{"formula": "PdFeGe₂", "sg": "No. 11", "xc": "r²SCAN", "volume [Å³/atom]": 14.9}
{"formula": "BiCsSe₂", "sg": "No. 166", "xc": "r2SCAN+rVV10", "net magnetic moment [μB/atom]": 0.00}
{"formula": "CsCaN₃O₆", "sg": "No. 146", "xc": "HSE06", "volume [Å³/atom]": 16.0}
{"formula": "PtK₂As₂", "sg": "No. 63", "xc": "optB86b-vdW", "density [g/cm³]": 5.20, "energy above competing phases [meV/atom]": 153, "states at Fermi level [per eV per atom]": 0.74}